Within optPBE-vdW, a cadmium substitutional on indium (site 1 of 5) in ordered In<sub>0.625</sub>Ga<sub>0.375</sub>Te<sub>0.25</sub>Se<sub>0.75</sub> (space group No. 1) (sublattice concentration 1/10) (remark: doubtful: it includes the strain energy of another functional's geometry) is found to have a substitution energy of 0.6 eV.

Within r2SCAN, a ruthenium substitutional on iridium (site 2 of 4) in La<sub>3</sub>Ir<sub>8</sub>In (space group No. 8) (sublattice concentration 1/24) is found to have a substitution energy of 0.9 eV.

A germanium substitutional on boron (site 1 of 6) in B<sub>8</sub>N<sub>3</sub>P<sub>4</sub>As (space group No. 25) (sublattice concentration 1/32) was studied in AM05 (remark: doubtful: it includes the strain energy of another functional's geometry), where its substitution energy equals 2.6 eV.

An aluminum substitutional on indium in rock-salt InP (sublattice concentration 1/16) was studied in r2SCAN, where its substitution energy equals -0.3 eV.

A palladium substitutional on copper in MgHfCu<sub>4</sub> (space group No. 216) (sublattice concentration 1/16) was studied in MS-B86bl (remark: doubtful: it includes the strain energy of another functional's geometry), where its substitution energy equals -0.8 eV.

Within MACE-MPA-0 (machine-learned potential), Bi substituting for Sn (site 2 of 4) in Sn4GeSi7 (space group P1) (1 in 12) is found to have a substitution energy of 0.4 eV.

A tin substitutional on niobium (6-fold site) in Ba<sub>5</sub>Nb<sub>4</sub>O<sub>15</sub> (space group No. 164) (sublattice concentration 1/4) was studied in r2SCAN, where its substitution energy equals 6.4 eV.

Within TM, Si substituting for Sb (site 1 of 2) in CsRbCd2Sb2 (space group P4mm) (1 in 8) (remark: doubtful: it includes the strain energy of another functional's geometry) is found to have a substitution energy of 1.6 eV.

Within r2SCAN+rVV10, a gallium substitutional on tin in SnPtSe<sub>4</sub> (space group No. 164) (sublattice concentration 1/4) is found to have a substitution energy of 0.1 eV.

Indium at the germanium position (In(Ge)) in tetragonal Ag2BeGeS4 (space group I-4) (1 out of 4) was studied in rev-vdW-DF2 (remark: doubtful: it includes the strain energy of another functional's geometry), where its substitution energy equals 0.3 eV.

Within r2SCAN, Mg substituting for As in AsOF (space group P21/c) (1 in 8) (remark: doubtful: it includes the strain energy of another functional's geometry) is found to have a substitution energy of -1.7 eV.

Sb substituting for As in BaPtAs2O8 (space group C2/m) (1 in 6) was studied in PBEsol (remark: doubtful: two programs disagree under PBEsol), where its substitution energy equals 0.9 eV.

A tantalum substitutional on aluminum in AlSb (sublattice concentration 1/27) was studied in PBEsol, where its substitution energy equals 3.2 eV.

Ti substituting for Y (15-fold site) in Y5Si3 (space group P63/mcm) (1 in 20) was studied in PBEsol, where its substitution energy equals 1.2 eV.

A rhenium substitutional on tungsten in HfWSi (space group No. 62) (sublattice concentration 1/8) was studied in GAM (remark: doubtful: it includes the strain energy of another functional's geometry), where its substitution energy equals 0.0 eV.

Within r2SCAN, a cobalt substitutional on nickel (site 3 of 3) in Pt<sub>4</sub>PdNi<sub>3</sub>Ge<sub>8</sub> (space group No. 8) (sublattice concentration 1/6) is found to have a substitution energy of 0.2 eV.